First-principles data

Formula & Symmetry & Theory & Volume [Å³/atom] \\
\hline
CsGeF$_{5}$ & R$\bar{3}$c & DFT-PBE & 20.8 \\